{"compound": "Y₃Fe₂CoNi₆", "space_group": "R-3m, #166", "method": "r2SCAN meta-GGA", "states at the Fermi level [per eV per atom]": 0.58}
{"compound": "CeHg3", "space_group": "P63/mmc", "method": "r2SCAN meta-GGA", "states at the Fermi level [per eV per atom]": 0.68}
{"compound": "Y₄C₂O", "space_group": "Imma, #74", "method": "r2SCAN meta-GGA", "states at the Fermi level [per eV per atom]": 0.24}
{"compound": "VCr₂Ga", "space_group": "P4₂/mmc, #131", "method": "r2SCAN meta-GGA", "states at the Fermi level [per eV per atom]": 0.43}
{"compound": "NiPd₂", "space_group": "Immm, #71", "method": "r2SCAN meta-GGA", "states at the Fermi level [per eV per atom]": 0.79}
{"compound": "CuMnFe₄O₈", "space_group": "F-43m, #216", "method": "r2SCAN+U", "states at the Fermi level [per eV per atom]": 0.073}
{"compound": "Ba₄CaAg", "space_group": "P4/mmm, #123", "method": "r2SCAN meta-GGA", "states at the Fermi level [per eV per atom]": 0.55}
{"compound": "RbCoUS₃", "space_group": "Cmcm, #63", "method": "r2SCAN meta-GGA", "states at the Fermi level [per eV per atom]": 0.26}
{"compound": "Zr₅TiNi₆", "space_group": "C2/m, #12", "method": "r2SCAN meta-GGA", "states at the Fermi level [per eV per atom]": 0.74}
{"compound": "Sr₇Ca₂", "space_group": "P-31m, #162", "method": "r2SCAN meta-GGA", "states at the Fermi level [per eV per atom]": 0.40}
{"compound": "CrCo", "space_group": "Pm-3m, #221", "method": "r2SCAN meta-GGA", "states at the Fermi level [per eV per atom]": 0.60}
{"compound": "CaCu5-type GdCo₅", "method": "r2SCAN meta-GGA", "states at the Fermi level [per eV per atom]": 0.86}